DFT results

[RPBE//r²SCAN+rVV10] Al(111) with 0.9×10¹⁴ Br/cm² on its terrace, etch step *AlBr + *Br → AlBr2(g) (the Al is an adatom, and takes Br from the terrace), 1.10 nm² cell (remark: not checked against measurements; the saddle may be that of another motion): E_act = 0.06 eV, E_TS − E_products(ads) = 0.30 eV
[optB88-vdW//r²SCAN+rVV10] NH₂/NH-terminated amorphous Si₃N₄ (4.3 NH₂/nm², 4.3 NH/nm²), reaction [C5H7O2]* + Hf(NEtMe)4 → NEtMe* + [C5H7O2]Hf(NEtMe)3 (Hf(NEtMe)4 = tetrakis(ethylmethylamido)hafnium) at a full inhibitor layer of acetylacetone (enol) (bound by Hacac + NH2* → C5H7O2* + NH3; 3.4 per nm²), less one molecule per cell,, 1.16 nm² cell (remark: not checked against measurements; crowded by its periodic images; from a constrained structure, not a true saddle; its edge-sharing tetrahedra may be unusually reactive; one patch of a glass that a learned potential made; the slab has a lower form): activation barrier from the adsorbed state = 3.97 eV
[rev-vdW-DF2//r²SCAN+rVV10] clean W(110), reaction Mo(C6H6)2 → C12H11Mo* + H* (by C-H scission) at a full inhibitor layer of (dimethylamino)trimethylsilane (bound by SiMe3(NMe2) → SiC5H14N* + ½ H2; 2.0 per nm²), 1.48 nm² cell (remark: not checked against measurements; the inhibitors move aside, over an unknown barrier): activation barrier from the adsorbed state = 1.78 eV
[HSE06-D3(BJ)//r²SCAN+rVV10 with a CCSD(T) cluster correction] α-cristobalite SiO₂ cut along the (101) plane and hydroxylated to 4.9 Q³ Si–OH groups per nm², etch step (*O)3SiF + H2O(g) + H2O(g) → (*O)2SiF(OH) + *OH + H2O(g) (H2O breaking the Si-O back bond, with a second H2O as the proton's relay), 1.63 nm² cell (remark: r2SCAN+rVV10 missed its lab check on barriers): activation energy from the adsorbed state = 1.60 eV, saddle-point energy relative to the separated-reactant asymptote = 0.51 eV, transition-state energy relative to the adsorbed products = 0.48 eV
[HSE06-D3(BJ)//r²SCAN+rVV10] clean Si(001)-2×1, with its top layer of Ge, reaction Si (adatom) + Ge (top layer) → Si (top layer) + Ge (adatom) (an adatom's exchange into the top layer), 2.36 nm² cell (remark: not checked against measurements): E_act = 0.81 eV, reverse barrier height E_b,rev = 0.84 eV
[PBE0-D3(BJ) on r²SCAN+rVV10 geometries] HfSiO₄ (amorphous), reaction Hf-O + NH3 → Hf-NH2 + H-O of one molecule with one Hf-O bond, at one 2.16 Å bond picked as typical, with the attacked Hf bonded to 7 O, and the leaving O to 3 Hf at angles of 90° and 147° to the bond (remark: barely checked against measurements; a learned potential made the glass; other bonds change too; probably about 0.2 eV too low, to judge by coupled cluster on molecules; the search is unsure in glasses with a metal; includes the molecule's move from another atom, where it may react more easily; the attacked bond doesn't fully break): E_TS − E(lowest state of the molecule beside the bond) = 2.04 eV
[optB88-vdW//r²SCAN+rVV10] bare amorphous HfO2, reaction SiMe3(NMe2) → SiMe3* + NMe2* (SiMe3(NMe2) = (dimethylamino)trimethylsilane), 1.19 nm² cell (remark: r2SCAN+rVV10 missed its lab check on barriers; a lower path may exist; one patch of a glass that a learned potential made): activation barrier from the adsorbed state = 0.88 eV, ΔE‡ relative to the separated reactants = -0.89 eV
[r²SCAN+rVV10] clean Ge(001)-2×1, reaction SiH2(g) → SiH2* (addition to dangling bonds; the Si atom bridges the two sites) at neighbouring atoms of two dimers in one row (bare Ge and bare Ge), 2.56 nm² cell (remark: this method missed its lab check on barriers; no saddle was found): E_a from the start of the path = 0.00 eV
[r²SCAN+rVV10] bare C54-TiSi2(001), reaction C3H9Si* + H2O → C3H10OSi + H* at a full inhibitor layer of (dimethylamino)trimethylsilane (bound by SiMe3(NMe2) → SiC3H9* + C2H6N*; 1.3 per nm²), 1.57 nm² cell (remark: this method missed its lab check on layers' densities and losses; a higher saddle may lie on the way; the slab has a lower form): activation barrier from the adsorbed state = 0.55 eV, ΔE‡ relative to the separated reactants = -0.15 eV
[HSE06-D3(BJ)//r²SCAN+rVV10 with a ωB97M-V cluster correction] stepped silicon (001)-(2×1) surface, rebonded SB edge structure, all other surface sites capped by H, reaction SiH3CH3(g) → SiH2CH3* + H* (dissociative adsorption) at the two atoms of the upper terrace's last dimer (bare Si and bare Si), 4.73 nm² cell (remark: r2SCAN+rVV10 missed its lab check on barriers): activation energy from the adsorbed state = 0.24 eV, ΔE_TS with reactants at infinite separation as reference = -0.16 eV, reverse barrier height E_b,rev = 2.22 eV, E_a,overall (largest energy increase from any state to a later one) = 0.24 eV
[r²SCAN on r²SCAN+rVV10 geometries] FSG (SiOF) with 7 at.% F (modeled as Si₃₆F₈O₆₈), reaction Si-O + NH3 → Si-NH2 + H-O of one molecule with one Si-O bond, at one 1.61 Å bond picked for a low transition state, with the attacked Si bonded to 1 F and 3 O, and the leaving O to 2 Si at an angle of 135° to the bond (remark: barely checked against measurements; the glass is a bond-switching model; other bonds change too; probably about 0.2 eV too low, to judge by coupled cluster on molecules; includes the molecule's move from another atom, where it may react more easily): E_TS − E(lowest state of the molecule beside the bond) = 1.12 eV
[HSE06-D3(BJ)//r²SCAN+rVV10] otherwise clean 2×1-reconstructed Si(001) with the first atom's dimer partner replaced by one As atom, reaction H* + H* → H2(g) (recombinative desorption) at neighbouring atoms of two dimers in one row (Si-H and Si-H), 2.36 nm² cell (remark: r2SCAN+rVV10 missed its lab check on barriers; a bare dimer is flat rather than buckled in some state): E_act = 2.23 eV, barrier for the back reaction of the adsorbed products = 0.08 eV
[rev-vdW-DF2//r²SCAN+rVV10] amorphous Ta2O5 with 4.7 OH per nm², reaction BuPO3H2 → O2P(OH)Bu* + H* (by O-H scission; BuPO3H2 = butylphosphonic acid), 1.27 nm² cell (remark: r2SCAN+rVV10 missed its lab check on barriers; one patch of a glass that a learned potential made; the slab has a lower form): activation barrier from the adsorbed state = 0.25 eV, ΔE‡ relative to the separated reactants = -1.78 eV
[HSE06-D3(BJ)//r²SCAN+rVV10] amorphous Si₂N₂O (1.7 NH₂/nm², 3.4 OH/nm², 3.4 NH/nm²), reaction O-H* + HfCp(NMe2)3 → O-Hf(NMe2)3* + CpH (HfCp(NMe2)3 = (cyclopentadienyl)tris(dimethylamido)hafnium), 1.18 nm² cell (remark: r2SCAN+rVV10 missed its lab check on barriers; its edge-sharing tetrahedra may be unusually reactive; one patch of a glass that a learned potential made; the slab has a lower form): activation barrier from the adsorbed state = 0.99 eV, ΔE‡ relative to the separated reactants = -0.07 eV
[RPBE//r²SCAN+rVV10] fluorinated wurtzite ZnO(10-10) with 11.9 F/nm², ligand transfer F* + NbCl5 → Cl* + NbFCl4, which hands Cl to a top Zn atom (originally bonded to 4 F and 1 O), 1.34 nm² cell (remark: r2SCAN+rVV10 missed its lab check on barriers; a higher saddle may lie on the way; a ligand has nearly transferred in the adsorbed state; a lower path may exist; much of the barrier may be the way back from a partly reacted state; the surface is metastable, as it has a lower form): activation energy from the adsorbed state = -0.04 eV
[ωB97M-V//r²SCAN+rVV10] (-111)-oriented β-ZrF₄ surface, ligand transfer F* + HCl → Cl* + HF, which hands Cl to a top Zr atom (originally bonded to 6 F), 1.80 nm² cell (remark: r2SCAN+rVV10 missed its lab check on barriers): activation energy from the adsorbed state = 0.70 eV, saddle-point energy relative to the separated reactants = 0.31 eV, E_TS − E_products(ads) = 0.17 eV, overall barrier including desorption (largest rise from any state to a later one) = 0.70 eV